When I1 In1 O6 Sr1 in P312 is calculated with r2SCAN meta-GGA, the formation energy is -1.55 eV/atom.